1. hydroxylated (101) face of α-cristobalite SiO₂ with 4.9 OH nm⁻² present as single silanols, gain peak (mostly the symmetric C-H stretch of CH3 bonded to N) in the infrared difference spectrum (after less before, reacting groups only, field normal to the surface, 20 cm-1 line width) of the step O-H* + Mo(NtBu)2(NMe2)2 → O-Mo(NtBu)2(NMe2)* + HNMe2, cell covering 1.6 square nanometres: r²SCAN+rVV10 (remark: such values missed their lab check in r2SCAN+rVV10; the product may have lower forms) harmonic frequency ω 2962 cm-1
2. clean Si(111)-2×2 with adatoms, gain peak (mostly the antisymmetric Si-H stretch of SiH3 bonded to Si) in the infrared difference spectrum (after less before, reacting groups only, field normal to the surface, 20 cm-1 line width) of the step Si2H6(g) → Si2H5* + H* (at an adatom and the nearest rest atom (bare Si and bare Si)), cell covering 1.5 square nanometres: r²SCAN+rVV10 (remark: the product may have lower forms) harmonic frequency ω 2209 cm-1